## Zr₂LiS₃ in #194
r²SCAN results
average volume per atom: 17.7 Å³ per atom

## CsCuF4 in I4/mcm
r2SCAN+U results
calculated minimum direct energy gap: 2.39 eV

## Ni₂Fe₄Y₉ (010) surface in #2
r²SCAN results
E_surf: 1.14 J/m2

## Mg2ZrO4 in P2/c
r²SCAN results
average volume per atom: 10.8 Å³ per atom

## AuPd₆Fe (110) surface in #225
r²SCAN results
E_surf: 1.65 J/m2

## ZnRhTa₂ in #129
r²SCAN results
ΔEf: -0.35 eV/atom

## Sn2TeS in R-3m
r2SCAN+rVV10 results
ΔEf: -0.33 eV/atom

## Cr₂Si in #59
r2SCAN+rVV10 results
average volume per atom: 11.8 Å³ per atom